DFT results

Q: What does r2SCAN-L give for a sheet of SnPtS3Se [Cm] (3 layers) (remark: doubtful)?
A: The electron affinity is 5.02 eV.

Q: What does PBEsol+D3(BJ) give for the (11-20) surface of ordered MgSe0.25Te0.75 [R3m] (4.5 Å thick film)?
A: The electron affinity is 2.88 eV.

Task: estimate the DFT (PBEsol) result for the (11-20) surface of InB3N4 [P3m1] (5.5 Å film) (remark: doubtful: the cells may differ in a second way, such as a distortion that only some of them made, so their differences needn't come from the stated change).
Answer: electron affinity 4.19 eV

Task: estimate the r2SCAN meta-GGA result for the (100) surface of CsNa2CuS2 [I4/mmm] (4.9 Å thick film).
Answer: electron affinity 1.40 eV

Q: What does DFT-LDA give for the (001) surface of pyrite-type PbO2 [Pa-3] (8.1 Å film)?
A: The electron affinity is 7.38 eV.

Task: estimate the HSE06 hybrid DFT result for the (001) surface of WInO4 [P21/c] (10.6 Å thick film).
Answer: electron affinity 4.38 eV

Task: estimate the HSE06 hybrid DFT result for the (100) surface of ordered GaAs0.8Sb0.2 [I-4] (13.6 Å thick film).
Answer: electron affinity 3.41 eV

Task: estimate the DFT (PBEsol) result for the (001) surface of AlSiP3 [Pnma] (6.1 Å thick film).
Answer: electron affinity 4.04 eV

Task: estimate the r2SCAN meta-GGA result for the (010) surface of Ca5MnP4 [Cm] (8.1 Å thick film) (remark: not the ground state).
Answer: electron affinity 3.05 eV

Q: What does r2SCAN+D3(BJ)-ATM give for a nanosheet of ordered W0.4Mo0.6S0.4Se1.6 [Cm] (1L)?
A: The electron affinity is 3.93 eV.

Q: What does rVV10 give for a nanosheet of ScSe2 [P-1] (2-layer slab)?
A: The electron affinity is 4.95 eV.

Q: What does r2SCAN+rVV10 give for the (110) surface of SrCoTeO5 [C2/c] (10.4 Å thick film)?
A: The electron affinity is 3.25 eV.